With DFT-HSE06, we obtain for NbIrSi (space group F-43m) a calculated band gap of 1.15 eV.
Calculations on Rb2CuInCl6 (space group I4/mmm) with DFT-HSE06 yield a calculated band gap of 0.93 eV.
Calculations on KMnO2 (space group P21/m) with r2SCAN+rVV10 yield a calculated band gap of 2.46 eV.
With DFT-PBE, we obtain for Cs3Ag3As2 (space group R-3m) a calculated band gap of 1.50 eV.